AsSeI in P21/c
functional: DD-r²SCANH with spin-orbit coupling
lowest direct band-to-band transition energy minus band gap in DD-r2SCANH: 0.05 eV